Mg2Rh5GeB2 (P4/mbm) by r2SCAN -> bulk modulus 208 GPa